Within vdW-DF-C09, hexagonal diamond Sn (No. 194) (remark: doubtful) is found to have a D(E) averaged from about 0.2 eV below to about 0.2 eV above EF of 0.042 states/eV per atom.